Computed values

| formula | symmetry | system | method | result |
|---|---|---|---|---|
| Nb3Ir | Pm-3n | +1% biaxial strain in the (001) plane | vdW-DF3-opt1 | density of states within about 0.2 eV of the Fermi level 0.707 states/eV per atom; energy relative to the unstrained cell 4.682 meV/atom; mean in-plane stress, positive in tension 4.783 GPa |
| Pd2Au2Zn | I4/mmm, #139 | - | optB88-vdW | density of states within about 0.2 eV of the Fermi level 0.262 states/eV per atom |
| HfSn2Se6 | C2/m, #12 | - | rVV10 | density of states within about 0.2 eV of the Fermi level 0.192 states/eV per atom; shear modulus (Hill average) 16.46 GPa; Young's modulus (Hill average) 42.59 GPa; Poisson's ratio (Hill average) 0.294 |
| SrMgSb | I4/mmm, #139 | in the unit cell of CaMgSb | r2SCAN | density of states within about 0.2 eV of the Fermi level 0.222 states/eV per atom |
| Nb4Mo3Pt | Pmmm | +3% biaxial strain in the (001) plane | PBEsol | density of states within about 0.2 eV of the Fermi level 0.722 states/eV per atom; energy relative to the unstrained cell 28.25 meV/atom; mean in-plane stress, positive in tension 8.873 GPa |
| Fe2CoIr6 | P-31m | - | optB88-vdW | density of states within about 0.2 eV of the Fermi level 1.062 states/eV per atom; spin polarisation near the Fermi level -10.20 %; largest spin moment on one atom 2.623 μB |
| InAlBi2 | R3m, #160 | - | PBEsol | density of states within about 0.2 eV of the Fermi level 0.061 states/eV per atom |
| SrLaAu2P2 | P-3m1 | - | rSCAN | density of states within about 0.2 eV of the Fermi level 0.347 states/eV per atom |
| CuO | P42/mmc | +1.2% uniaxial strain along [001] | LDA | density of states within about 0.2 eV of the Fermi level 0.554 states/eV per atom; mean Fermi velocity 3.037 10⁵ m/s; energy relative to the unstrained cell 1.182 meV/atom; uniaxial stress, positive in tension 2.998 GPa |
| HgSnS2 | R-3m | - | r2SCAN | density of states within about 0.2 eV of the Fermi level 0.173 states/eV per atom |
| CuNiP | F-43m, #216 | - | r2SCAN | density of states within about 0.2 eV of the Fermi level 0.550 states/eV per atom; mean Fermi velocity 6.727 10⁵ m/s; shear modulus (Hill average) 60.78 GPa; Young's modulus (Hill average) 162.0 GPa; elastic constant C11 228.9 GPa; elastic constant C12 127.9 GPa |
| Mo2SiP | P4mm, #99 | - | HSE06 | density of states within about 0.2 eV of the Fermi level 0.298 states/eV per atom; mean Fermi velocity 5.848 10⁵ m/s |
| AuSn | Cmcm, #63 | - | AM05 | density of states within about 0.2 eV of the Fermi level 0.445 states/eV per atom; mean Fermi velocity 10.43 10⁵ m/s |
| CsCl-type AuMg | - | (001)-plane biaxial strain: +2.25% | r2SCAN | density of states within about 0.2 eV of the Fermi level 0.270 states/eV per atom; mean Fermi velocity 14.01 10⁵ m/s; energy relative to the unstrained cell 3.143 meV/atom; mean in-plane stress, positive in tension 1.617 GPa |
| Sc4InB2S | P-6m2, #187 | - | LAK | density of states within about 0.2 eV of the Fermi level 0.608 states/eV per atom |
| RhPd5 | P4/mmm, #123 | (100)-plane biaxial strain: -1% | PBEsol | density of states within about 0.2 eV of the Fermi level 1.980 states/eV per atom; energy relative to the unstrained cell 2.803 meV/atom; mean in-plane stress, positive in tension -3.150 GPa |
| rock-salt CdSe | - | (001)-plane biaxial strain: +1% | WC | density of states within about 0.2 eV of the Fermi level 0.325 states/eV per atom; mean Fermi velocity 4.033 10⁵ m/s |
| WCoPt | Imm2 | - | vdW-DF3-opt2 | density of states within about 0.2 eV of the Fermi level 0.782 states/eV per atom; mean Fermi velocity 4.010 10⁵ m/s |
| PdAlO2 | R-3m | - | HSE12 | density of states within about 0.2 eV of the Fermi level 0.067 states/eV per atom |
| D019 MoIr3 | - | (0001)-plane biaxial strain: +1.5% | LDA | density of states within about 0.2 eV of the Fermi level 0.579 states/eV per atom |
| Hf2Ti2O | P4/mmm, #123 | - | LAK | density of states within about 0.2 eV of the Fermi level 0.623 states/eV per atom |
| In2H2IBr3 | P3m1, #156 | - | rVV10 | density of states within about 0.2 eV of the Fermi level 0.337 states/eV per atom |
| La3AlC | Pm-3m, #221 | in the unit cell of La3AlO | r2SCAN | density of states within about 0.2 eV of the Fermi level 0.670 states/eV per atom |
| Zr4GaN3 | Pm-3m, #221 | - | HSE06 | density of states within about 0.2 eV of the Fermi level 0.280 states/eV per atom; shear modulus (Hill average) 122.0 GPa; Young's modulus (Hill average) 303.9 GPa; elastic constant C11 415.7 GPa; elastic constant C12 91.08 GPa; elastic constant C44 100.7 GPa |